First-principles data

1. transition state in the aqueous oxidation of the Si-Ge bond of Si(GeH3)(OH)2-GeH3 (a cluster model of SiGe) by H2O2, no further explicit waters, etchant at 1 mol/L, one-step oxidation; at this point: Si-O forms, Ge-O forms, Si-Ge breaks, O-O breaks and H transfer: B3LYP-D4/C-PCM silicon–germanium separation along the bond to the leaving group 2.535 Å, absolute value of the imaginary frequency 545 cm^-1, bond-forming Si–O distance 1.949 Å, angle between the incoming and leaving groups at the reaction center 71 degrees